an O vacancy near the SiO2/Si0.5Ge0.5(001) interface, Si0.5Ge0.5 coherently strained to Si (site in the amorphous SiO2 film, 2.7 Å off interface 1, CN = 2 (Si)) was studied in r2SCAN (remark: one site in one model; one charge is only metastable; not converged with the cell's size; the same calculation in HSE06 missed its lab check), where its thermodynamic charge-state transition energy (+2/+1) from the valence band top of Si0.5Ge0.5 equals -1.09 eV and its thermodynamic charge-state transition energy (+2/0) from the valence band top of Si0.5Ge0.5 equals -2.13 eV.